Computed values

| formula | space group | functional | formation energy per atom [eV atom⁻¹] | measured |
|---|---|---|---|---|
| ZrNbAl$_6$ | P4/mmm | DFT-r2SCAN | -0.5 | - |
| InSeCl | P2$_1$/c | r2SCAN+rVV10 | -1.0 | - |
| La[B(OH)$_4$](SO$_4$)·H$_2$O | P$\bar{1}$ | r2SCAN+rVV10 | -1.9 | - |
| CoCu2Al3 | P4/mmm | DFT-r2SCAN | -0.3 | - |
| Sc$_3$Zr$_2$Sb$_3$ | P6$_3$/mcm | DFT-r2SCAN | -0.9 | - |
| FeCu$_3$Zn$_4$ | P4/mmm | DFT-r2SCAN | -0.1 | - |
| KCu2TcBr8 | P-1 | r2SCAN+rVV10 | -0.7 | - |
| Bi$_2$ZnO$_4$ | C2/m | r2SCAN+rVV10 | -1.4 | - |
| VRuSi | Ima2 | DFT-r2SCAN | -0.6 | - |
| EuMo$_6$S$_8$ | P$\bar{1}$ | DFT-r2SCAN | -1.1 | - |
| Mg$_2$IrPt | P4/mmm | DFT-r2SCAN | -0.6 | - |
| Y$_2$Zr$_2$O$_7$ | P2$_1$ | DFT-r2SCAN | -3.8 | Y2Zr2O7 (Fm-3m): formation enthalpy -985.18 kcal/mol (298 K) |
| MgRu$_4$Sb$_{12}$ | Im$\bar{3}$ | DFT-r2SCAN | -0.2 | - |
| RbHgPuS$_3$ | Cmcm | r2SCAN+rVV10 | -1.4 | - |
| Rb$_4$Pt$_2$AsP | Amm2 | r2SCAN+rVV10 | -0.5 | - |
| ScHfB$_4$ | P6/mmm | DFT-r2SCAN | -1.0 | - |